rev-vdW-DF2 gives the molybdenum tungsten rhenium sulfide MoWReS6 in Cm an energy of formation of -0.87 eV per atom.
GGA-PBE predicts that the lanthanum yttrium aluminum oxide LaY2Al3O9 in P-3m1 has an energy of formation of -3.24 eV per atom.
MACE-MPA-0 (machine-learned potential) predicts that intermetallic TaNbCr4 in P6_3mc has an energy of formation of -0.07 eV per atom.
r2SCAN+rVV10 predicts that the beryllium zinc cadmium oxide Be10ZnCdO12 in P1 (remark: doubtful: it includes the strain energy of another functional's geometry) has an energy of formation of -2.66 eV per atom.